With r2SCAN, we obtain for lanthanum manganese iron sulfide (La3MnFeS7) (space group P6_3, No. 173) a c-axis electron effective mass of 24 m_0.
With r²SCAN+rVV10, we obtain for potassium manganese gold sulfide (KMnAuS2) (space group Cmme, No. 67) a c-axis electron effective mass of 0.45 m_0, an electron effective mass m_e* along the a direction of 0.59 m_0 and a m_e*[010] of 0.85 m_0.
Calculations on barium strontium molybdenum nitride (Ba3Sr3Mo2N8) (space group P2_12_12_1, No. 19) with r2SCAN yield an electron effective mass m_e* along the a direction of 0.74 m_0, a m_e*[010] of 1.1 m_0 and a c-axis electron effective mass of 4.6 m_0.
Calculations on RbVO6S (space group P2_12_12_1, No. 19) with r2SCAN yield an electron effective mass m_e* along the a direction of 0.52 m_0.